Simulation summary

At the LDA level, As4NI (P3m1) shows a density of electronic states g(E) within roughly 0.4 eV on either side of the Fermi level of 0.325 states/eV per atom.

At the r²SCAN level, rock-salt PbTe (Fm-3m) shows a heat of formation of -0.52 eV per atom. Measurements on PbTe (Fm-3m) find a formation enthalpy of -73.2 kJ/mol (B1, 298 K).

At the optB88-vdW level, orthorhombic ZrNbNi$_{4}$Si$_{4}$ (Cmmm, no. 65) shows a volume per atom of 13.6 Å³ per atom.

At the LDA level, cubic CaF$_{2}$ (Fm$\bar{3}$m, no. 225) (+0.75% uniaxial strain along [110]) (remark: doubtful: it includes the strain energy of another functional's geometry) shows a strain energy of 1.646 meV per atom.

At the r²SCAN level, monoclinic Al$_{2}$Ga$_{2}$SiO$_{8}$ (Cm, no. 8) (-0.75% biaxial strain in the (001) plane) shows a volume per atom of 9.9 Å³ per atom.

According to GGA-PBEsol, trigonal GaIn$_{2}$As$_{3}$ (P3m1, no. 156) has a volume per atom of 26.4 Å³ per atom.

At the MACE-MPA-0 (machine-learned potential) level, orthorhombic ordered HfS$_{1.5}$Se$_{0.5}$ (Imm2, no. 44) (remark: without LO-TO splitting) shows a maximum zone-center phonon frequency (no LO-TO splitting) of 321 1/cm.

According to GGA-PBEsol, orthorhombic Ti$_{2}$ZrPb$_{3}$O$_{9}$ (Pmm2, no. 25) (-0.5% biaxial strain in the (001) plane) has a strain energy of 0.331 meV per atom and an average of the two in-plane principal stresses (tension taken as positive) of -0.764 GPa.

At the GGA-PBE level, orthorhombic CoRuMoTi (Pmmm, no. 47) (on the lattice of WMoRuCo) shows a density of electronic states g(E) within roughly 0.2 eV on either side of the Fermi level of 1.338 states/eV per atom, a mean Fermi speed of 3.675 10⁵ m/s and a maximum local spin moment of 0.000 μB.

At the PBEsol+SOC level, Rb4Au7Sn2 (R-3m) (+2.25% biaxial strain in the (11-20) plane) shows a calculated bandgap of 0.00 eV.

At the MACE-MPA-0 (machine-learned potential) level, tetragonal ordered Hf$_{0.75}$Zr$_{0.25}$Se$_{2}$ (P$\bar{4}$m2, no. 115) shows a lowest optical phonon frequency at Γ (imaginary shown as negative) of -37.62 1/cm.

According to GGA-PBEsol, CuPt-ordered InGaSb2 (R3m) has a heat of formation of -0.07 eV per atom.